When Sr<sub>2</sub>HfNiO<sub>6</sub> (strontium hafnium nickel oxide) in P4/mmm, #123 is calculated with PBEsol+DMFT, the highest long-lived on-site d-electron moment in the paramagnetic (PM) phase is 0.190 μ_B, the highest instantaneous on-site magnetic moment of the d electrons is 1.231 μ_B and the effective mass enhancement is 1.170.
When NiAs-type niobium monosulfide in P6<sub>3</sub>/mmc, #194 (P = 5 GPa) is calculated with PBEsol+DMFT, the highest long-lived on-site d-electron moment in the paramagnetic (PM) phase is 0.125 μ_B, the highest instantaneous on-site magnetic moment of the d electrons is 1.689 μ_B and the effective mass enhancement is 1.117.
We ran PBEsol+DMFT on the Mg-Pt-Pd compound MgPtPd<sub>2</sub> in P4/mmm, #123 and found that its highest long-lived on-site d-electron moment in the paramagnetic (PM) phase is 0.043 μ_B, its highest instantaneous on-site magnetic moment of the d electrons is 0.614 μ_B and its effective mass enhancement is 1.037.
We ran PBEsol+DMFT on HfTaNbWC<sub>4</sub> in Cm, #8 and found that its highest long-lived on-site d-electron moment in the paramagnetic (PM) phase is 0.000 μ_B, its highest instantaneous on-site magnetic moment of the d electrons is 1.657 μ_B and its effective mass enhancement is 1.016.
We ran PBEsol+DMFT on Pd6Co in C2/m (on the lattice of Pd6Pt) and found that its highest long-lived on-site d-electron moment in the paramagnetic (PM) phase is 1.942 μ_B and its highest instantaneous on-site magnetic moment of the d electrons is 2.024 μ_B.
We ran PBEsol+DMFT on B2 nickel monoaluminide and found that its highest long-lived on-site d-electron moment in the paramagnetic (PM) phase is 0.037 μ_B, its highest instantaneous on-site magnetic moment of the d electrons is 0.929 μ_B and its effective mass enhancement is 1.153.
When beta-manganese dioxide in P4<sub>2</sub>/mnm, #136 is calculated with PBEsol+DMFT, the highest long-lived on-site d-electron moment in the paramagnetic (PM) phase is 2.878 μ_B and the highest instantaneous on-site magnetic moment of the d electrons is 3.087 μ_B.
We ran PBEsol+DMFT on CdSr2RhO5 in Immm (-2.25% biaxial strain in the (001) plane, other dimensions held) and found that its highest long-lived on-site d-electron moment in the paramagnetic (PM) phase is 0.220 μ_B, its highest instantaneous on-site magnetic moment of the d electrons is 1.343 μ_B and its effective mass enhancement is 1.242.
We ran PBEsol+DMFT on the Co-Cu-Al compound Co<sub>4</sub>CuAl<sub>3</sub> in P4mm, #99 and found that its highest long-lived on-site d-electron moment in the paramagnetic (PM) phase is 1.430 μ_B, its highest instantaneous on-site magnetic moment of the d electrons is 1.805 μ_B and its effective mass enhancement is 3.346.
We ran PBEsol+DMFT on PtNi7 in P-6m2 (-2.4% biaxial strain in the (0001) plane) and found that its highest long-lived on-site d-electron moment in the paramagnetic (PM) phase is 0.440 μ_B, its highest instantaneous on-site magnetic moment of the d electrons is 1.049 μ_B and its effective mass enhancement is 2.242.
We ran PBEsol+DMFT on Mn14FeAl in Amm2 and found that its highest long-lived on-site d-electron moment in the paramagnetic (PM) phase is 0.721 μ_B, its highest instantaneous on-site magnetic moment of the d electrons is 2.145 μ_B and its effective mass enhancement is 1.677.
We ran PBEsol+DMFT on the Fe-Pt-Ni compound FePt<sub>6</sub>Ni in P4/mmm, #123 ((001) in-plane biaxial strain of +2%, no out-of-plane cell relaxation) and found that its highest long-lived on-site d-electron moment in the paramagnetic (PM) phase is 2.971 μ_B and its highest instantaneous on-site magnetic moment of the d electrons is 3.108 μ_B.
When the Hf-Ni-Cu-Al compound HfNiCuAl in P-3m1, #164 is calculated with PBEsol+DMFT, the highest long-lived on-site d-electron moment in the paramagnetic (PM) phase is 0.052 μ_B, the highest instantaneous on-site magnetic moment of the d electrons is 1.020 μ_B and the effective mass enhancement is 1.075.
When the Ru-Pt-Ni-Al compound RuPtNi<sub>3</sub>Al<sub>5</sub> in P4mm, #99 is calculated with PBEsol+DMFT, the highest long-lived on-site d-electron moment in the paramagnetic (PM) phase is 0.059 μ_B, the highest instantaneous on-site magnetic moment of the d electrons is 1.335 μ_B and the effective mass enhancement is 1.140.
We ran PBEsol+DMFT on A15 Nb<sub>3</sub>Si (+2.4% (111) biaxial strain) and found that its highest long-lived on-site d-electron moment in the paramagnetic (PM) phase is 0.153 μ_B, its highest instantaneous on-site magnetic moment of the d electrons is 1.730 μ_B and its effective mass enhancement is 1.114.
We ran PBEsol+DMFT on KCoGaF<sub>6</sub> (potassium cobalt gallium fluoride) in P312, #149 and found that its highest long-lived on-site d-electron moment in the paramagnetic (PM) phase is 2.928 μ_B and its highest instantaneous on-site magnetic moment of the d electrons is 2.940 μ_B.